First-principles data

compound, symmetry, theory, mean interband ε2 from 800 to 2500 nm
Sc₂Pd₃Ge₂, C2/m, r2SCAN, 38